Calculated properties

Formula & Case & Method & Remark & Result \\
\hline
InGaZnO$_4$ (amorphous) & O atom (bonded to 1 Ga and 3 Zn; to 1 Ga and 2 Zn without the defect; 3.26 Å from the defect) at an O vacancy holding one H (charge +1; as H on metal; the missing O was bonded to 1 In, 1 Ga and 2 Zn; nearest metals Ga at 1.9 Å, Zn at 2.3 Å, Zn at 2.4 Å, In at 2.5 Å and Zn at 3.2 Å) & LAK on r2SCAN geometries & such values missed their lab check; a learned potential made the glass & oxygen-17 quadrupolar coupling C_Q 2.18 MHz \\
PhEt adsorbed on α-cristobalite SiO2(101) with 4.9 single silanols per nm² & non-dissociative adsorption, θ = 0.61 nm⁻² & ωB97M-V//r2SCAN+rVV10 & the same calculation in r2SCAN+rVV10 missed its lab check & adsorption energy, negative when adsorption is favourable -0.73 eV \\
a 6-atom Pd cluster on Ru(0001) & lowest heaped or upright form & r2SCAN+rVV10 & - & minimum intra-cluster Pd-Pd bond length 2.56 angstrom; min. distance to a surface ruthenium atom 2.59 angstrom; net Bader charge of the cluster -0.71 e; net spin magnetization of the cluster by Hirshfeld partitioning 0.0 μB; E$_{adh}$ (vs. isolated cluster at its as-adsorbed geometry, positive if bound) 13.89 eV \\
amorphous HfO$_2$ film surface with an areal OH density of 6.7/nm² & reaction SiMe2(nBu)(NMe2) → SiMe2(nBu)* + NMe2* (SiMe2(nBu)(NMe2) = butyl(dimethylamino)dimethylsilane), 1.19 nm² supercell & HSE06-D3(BJ)//r2SCAN+rVV10 & r2SCAN+rVV10 missed its lab check on barriers; a lower path may exist; one patch of a glass that a learned potential made & E$_{TS}$ relative to the separated reactants 0.18 eV \\